Simulation summary

HCOOH on Ru(10-15) with 8.9 preadsorbed CO per nm², lateral cell area: 1.35 nm² by rev-vdW-DF2 (remark: the layer rearranges into a higher form than its reference, and a lower one may exist; the search may have missed a lower arrangement of the layer) -> sum of net atomic Bader charges over the adsorbate 0.09 e, ΔΦ_ads -0.67 eV, wavenumber of the stiffest harmonic adsorbate mode 3144 cm-1
Rh(CH2CHCH2)3* on I-precovered Rh(111), 3.8 I nm⁻², lateral cell area: 1.57 nm² by rev-vdW-DF2 -> sum of net atomic Bader charges over the adsorbate 0.21 e, ΔΦ_ads -0.79 eV, wavenumber of the stiffest harmonic adsorbate mode 3125 cm-1
NH3 on Mo(321) with 3.6 preadsorbed N(CH3)2 per nm², lateral cell area: 1.11 nm² by rev-vdW-DF2 -> sum of net atomic Bader charges over the adsorbate 0.02 e, ΔΦ_ads -0.24 eV, wavenumber of the stiffest harmonic adsorbate mode 3439 cm-1
Ru(CO)4 adsorbed on Ru/Si-terminated CsCl-type RuSi(110) precovered with 3.1 N(CH3)2 per nm², lateral cell area: 0.97 nm² by rev-vdW-DF2 (remark: the surface itself rearranges) -> sum of net atomic Bader charges over the adsorbate -0.78 e, ΔΦ_ads 1.14 eV, wavenumber of the stiffest harmonic adsorbate mode 1975 cm-1
SiH3Cl on CoSi2(111), Si-terminated, precovered with iPr-dad (0.7 nm⁻²), 1.49 nm² cell, iPr-dad: 1,4-diisopropyl-1,4-diazabutadiene by rev-vdW-DF2 -> sum of net atomic Bader charges over the adsorbate -0.05 e, ΔΦ_ads 0.03 eV, wavenumber of the stiffest harmonic adsorbate mode 2190 cm-1
CH adsorbed on silicon-terminated NiSi2(111) after deposition of 15.6 at./nm² of silicon, lateral cell area: 1.15 nm² by rev-vdW-DF2 (remark: the surface itself rearranges; an adsorbed state may be short-lived) -> sum of net atomic Bader charges over the adsorbate -1.91 e, ΔΦ_ads -0.16 eV, wavenumber of the stiffest harmonic adsorbate mode 2934 cm-1
Ta(NtBu)(NEt2)3 adsorbed on fluorinated rutile SnO2(110), with 4.7 terminal F and 4.7 bridging F per nm², molecularly adsorbed at 0.58 per nm² by r2SCAN+rVV10 (remark: the gap nearly closes, so it's sensitive to the cell and method) -> adsorbate charge state from Bader charge analysis (net charge, electron gain negative) 1.45 e, vacuum level shift upon adsorption -3.29 eV, size of the Hirshfeld-partitioned spin moment on the adsorbed species 1.48 μ_B
AlI3 adsorbed on Al/Ni-terminated NiAl(110) precovered with 3.2 CH2CHCH2 per nm², 0.94 nm² cell by rev-vdW-DF2 (remark: the layer rearranges into a higher form than its reference, and a lower one may exist) -> sum of net atomic Bader charges over the adsorbate -0.08 e, ΔΦ_ads 1.19 eV, wavenumber of the stiffest harmonic adsorbate mode 314 cm-1